Hf3Al3C5 (space group P63/mmc) by DFT (r2SCAN) -> energy of formation -0.71 eV/atom
Sc₃Ge₂SbTe₈ (space group C2/m, monoclinic) by DFT (r2SCAN) -> energy of formation -0.74 eV/atom
PbYBiZrO₆ (space group P4bm, tetragonal) by r²SCAN+rVV10 -> energy of formation -2.68 eV/atom
KBeAlAs₂ (space group I-4m2, tetragonal) by r²SCAN+rVV10 -> energy of formation -0.60 eV/atom
Ti2O3F2 (space group C2) by DFT (r2SCAN) -> energy of formation -3.43 eV/atom
Ru₄ZnSi₃ (space group P-4m2, tetragonal) by DFT (r2SCAN) -> energy of formation -0.55 eV/atom
Sc₁₇Ti₁₈N₃₆ (space group C2/m, monoclinic) by DFT (r2SCAN) -> energy of formation -2.03 eV/atom
BaCu₂O₄ (space group Fmmm, orthorhombic) by r²SCAN+U -> energy of formation -1.40 eV/atom